{"compound": "Ni3SeO6", "space_group": "R3", "method": "PET-OMat-S (machine-learned potential)", "Voigt–Reuss–Hill shear modulus [GPa]": 81.86, "VRH-averaged elastic modulus E [GPa]": 209.8, "c11 [GPa]": 293.8, "c12 [GPa]": 120.2, "c13 [GPa]": 91.95, "c33 [GPa]": 253.5}
{"compound": "Si7Ge3Sn4", "space_group": "Imm2", "system": "+1.5% uniaxial strain along [010], other dimensions held", "method": "PET-OMat-S (machine-learned potential)", "elastic strain energy [meV atom⁻¹]": 1.998, "uniaxial tensile stress (negative in compression) [GPa]": 1.668}
{"compound": "VSnS4", "space_group": "P-3m1", "method": "DFT (LDA)", "total magnetic moment per atom [μB per atom]": 0.16}
{"compound": "ordered CdS0.5Se0.5", "space_group": "P4/mmm", "method": "DFT (LDA)", "mean atomic volume [Å³ per atom]": 20.5}
{"compound": "zinc blende gallium(III) phosphide", "space_group": "F-43m", "measured": "smallest direct gap 2.78 eV (zincblende, 300 K)", "method": "mBJ", "calculated smallest valence-to-conduction band gap at the same k-point [eV]": 2.689}
{"compound": "V2Te3", "space_group": "R-3", "system": "(0001)-plane biaxial strain: +2%, cell clamped out of plane", "method": "DFT-PBE", "calculated E_g [eV]": 0.00}
{"compound": "InSc3O6", "space_group": "R-3", "method": "MACE-MPA-0 (machine-learned potential)", "remark": "without LO-TO splitting", "ω_max(Γ) [cm-1]": 667}
{"compound": "NaSb", "space_group": "Fm-3m", "method": "AM05", "remark": "doubtful: it includes the strain energy of another functional's geometry", "E − E(P21/c) [meV atom⁻¹]": 595.3}
{"compound": "HfZr3Si8", "space_group": "C222", "system": "on the lattice of HfTi3Si8", "method": "vdW-DF-cx", "calculated E_g [eV]": 0.00}
{"compound": "Ba2BiNbO6", "space_group": "Pmm2", "method": "DFT-PBE", "remark": "doubtful: it includes the strain energy of another functional's geometry", "formation energy from the elements [eV atom⁻¹]": -2.52}
{"compound": "RbPb2I5", "space_group": "I4/mcm", "system": "(110) biaxial strain, ε = +2.25%", "method": "r2SCAN+D3(BJ)", "calculated smallest valence-to-conduction band gap at the same k-point [eV]": 2.276}
{"compound": "zinc(II) selenide (ZnSe)", "space_group": "P63mc", "measured": "ZnSe (phase not stated): band gap 2.7 eV (300 K, direct; zincblende and wurtzite not distinguished)", "method": "HSE06@PBE", "calculated E_g [eV]": 2.38}
{"compound": "CoPtNi6Si8", "space_group": "Pm", "method": "DFT (LDA)", "remark": "doubtful: it includes the strain energy of another functional's geometry", "formation energy from the elements [eV atom⁻¹]": -0.63}
{"compound": "Si2CGe", "space_group": "P3m1", "system": "[11-20] axis strained uniaxially by +2.4%", "method": "DFT (LDA)", "near-Fermi-level density of states (DOS, window half-width ≈ 0.2 eV) [states/eV per atom]": 0.166}
{"compound": "Al4C2Ge", "space_group": "R3m", "system": "pressurized to 1.5 GPa", "method": "DFT-PBE", "relative volume change [%]": -1.547}
{"compound": "VCrB7C", "space_group": "Pm", "method": "MACE-MPA-0 (machine-learned potential)", "mean atomic volume [Å³ per atom]": 7.5}